Computed values

With HSE06, we obtain for the (100) face of ordered Mg₀.₅Zn₀.₅Se (Pmn2₁) (4.1 Å thick layer) an ionization energy of 6.77 eV.

Calculations on the (100) face of BaMnRuP₂ (I4̄m2) (3.9 Å thick layer) with rMS-RPBEl yield a net magnetization of 0.74 μB per atom.

With PBEsol, we obtain for substitutional In on the Mg site (In_Mg) in MgZrRh (P4/nmm) (substituted fraction x = 1/18) a ΔE_sub of -0.18 eV.

With r2SCAN, we obtain for the (100) face of K₂AgVSe₄ (Fddd) (4.4 Å thick layer) a maximum site-projected spin moment of 2.428 Bohr magnetons.

With BEEF-vdW, we obtain for the (100) face of Y₄Ga₂O (I4/mmm) (6.7 Å thick layer) a density of states N(E) averaged over approximately E_F ± 0.2 eV of 1.061 states/eV per atom.

Calculations on the neutral Se self-interstitial (Seᵢ) in Ba₂ZnSe₃ (Pnma) (48 atoms per supercell) with r2SCANh yield a calculated largest eigenvalue gap in the neighborhood of the Fermi level of 2.187 eV and a calculated gap between the highest occupied and lowest unoccupied levels of 2.187 eV.

Calculations on the (110) face of anatase-type ZrO₂ (I4₁/amd) (4.2 Å thick layer) with HSE06@PBE yield a calculated band gap of 4.70 eV. Measurements on bulk ZrO2 (phase not stated) find a band gap of 5.8 eV.

Calculations on substitutional Mn on the vanadium site (Mn_V) in NbVO₅ (Pnma) (substituted fraction x = 1/4) with r2SCAN yield a unit-cell parameter a of 11.86 angstrom, a b of 5.551 angstrom, a cell parameter along the c axis of 6.962 angstrom, a mean dopant-site bond length (CN = 4) of 1.675 angstrom and a change in average atomic volume of -0.772 %.

Calculations on the (001) face of LaRhGe₂ (Cmcm) (4.3 Å thick layer) with r2SCAN+D3(BJ)-ATM yield a density of states N(E) averaged over approximately E_F ± 0.2 eV of 0.788 states/eV per atom.

With PBEsol, we obtain for Au₄ZnGe (Fddd) a formation energy from the elements of -0.01 eV atom⁻¹.

With PBEsol, we obtain for ZnAl (P4/nmm) an average volume per atom of 15.2 Å^3/atom.

With r2SCAN+D3(BJ)-ATM, we obtain for Rb₂VCl₄Br₂ (I4/mmm) a formation energy from the elements of -1.82 eV atom⁻¹.

Calculations on substitutional Ni on the Zn site (Ni_Zn) in Hf₃ZnO (Cmcm) (substituted fraction x = 1/6) with HSE06 yield a ΔE_sub of -0.38 eV.

Calculations on the (100) surface of Ge4Si (C2/m) (17.2 Å film, hydrogen-capped) with HSE06@PBE yield an EA of 3.44 eV.

Calculations on substitutional vanadium on the Ga site in GaN (substituted fraction x = 1/24) with PBEsol (remark: doubtful: two programs disagree under PBEsol) yield a maximum site-projected spin moment of 1.443 Bohr magnetons.

With PBEsol, we obtain for Cr₂Fe₅ (I4/mmm) an average volume per atom of 10.9 Å^3/atom.